- Ga8Rh3Ho3 (Immm): r2SCAN permittivity at 633 nm (ε1) 2.5, permittivity at 633 nm (ε2) 22
- RuCrLaP2 (I-4m2): r2SCAN electrons per atom (filled shells, La 5d) 2.1, band centre from the Fermi level (filled shells, La 5d) -2.84 eV, electrons per atom (filled shells, La 4f) 0.2, band centre from the Fermi level (filled shells, La 4f) -1.91 eV, electrons per atom (filled shells, Cr 3d) 5.1, band centre from the Fermi level (filled shells, Cr 3d) -2.33 eV
- Ba2MgSn7 (P-4m2): r2SCAN nearest neighbours (Sn–Sn) 2.99 Å, nearest neighbours (Mg–Sn) 3.01 Å, nearest neighbours (Ba–Sn) 3.92 Å
- Zr6IrPd5 (Immm): r2SCAN colour CIELAB (L*) 79, colour CIELAB (a*) 2, colour CIELAB (b*) 21, colour CIELAB (C*) 22